| crystal | case | theory | remark | vertical charge transition level above the Al0.25Ga0.75N VBM (charge +3 → +2) [eV] | reorganization energy in the final charge state, q = +3 → +2 [eV] | vertical charge transition level above the Al0.25Ga0.75N VBM (charge +2 → +3) [eV] | reorganization energy in the final charge state, q = +2 → +3 [eV] | ΔQ (+3/+2) [amu^½ Å] |
|---|---|---|---|---|---|---|---|---|
| near-interface V_N, SiO2 on the polar faces of Al0.25Ga0.75N | 3.2 Å into the Al0.25Ga0.75N from interface 2, the N face, (000-1), of Al0.25Ga0.75N against SiO2, at a site bonded to 2 Al + 2 Ga | HSE06 hybrid DFT | one site in one model; includes a wider rearrangement of the stack; this method missed its lab check | 2.33 | 1.07 | 0.22 | 1.04 | 3.4 |